DFT results

amorphous ZrO2 on amorphous Al2O3, Al atom (bonded to 4 O at 1.75 to 1.77 Å; 2.2 Å from the defect's centre; 3.2 Å into the amorphous Al2O3 from the interface) at an O vacancy (charge +2; 1.1 Å into the amorphous Al2O3 from the interface) in a stack by PBEsol ΔSCF on HSE06 geometries (remark: atoms' shifts narrowly missed their lab check; one small model of the interface; the frozen core made Al's shifts 12% off in test molecules) => aluminum 2p binding energy minus its average over the interior of the amorphous Al2O3 lacking the defect 0.82 eV, initial-state (IS) core-level shift ΔE_IS of Al 2p, with the mean binding energy inside the defect-free amorphous Al2O3 taken as zero 0.85 eV, final-state term in ΔE_B(Al 2p), taking the interior mean of the defect-free amorphous Al2O3 as zero -0.03 eV
amorphous Al2O3/amorphous InGaZnO4 heterostructure, Al atom (bonded to 4 O at 1.73 to 1.79 Å; 2.3 Å from the defect's centre; 3.4 Å into the amorphous Al2O3 from the interface) at an O vacancy with added H (charge +3; 3.4 Å into the amorphous Al2O3 from the interface) in a stack by PBEsol ΔSCF on HSE06 geometries (remark: atoms' shifts narrowly missed their lab check; one small model of the interface; includes a wider rearrangement of the stack; atoms move off their sites; the passivant doesn't stay bonded at the defect; the frozen core made Al's shifts 12% off in test molecules) => aluminum 2p binding energy minus its average over the interior of the amorphous Al2O3 lacking the defect 0.29 eV, initial-state (IS) core-level shift ΔE_IS of Al 2p, with the mean binding energy inside the defect-free amorphous Al2O3 taken as zero 0.23 eV, final-state term in ΔE_B(Al 2p), taking the interior mean of the defect-free amorphous Al2O3 as zero 0.06 eV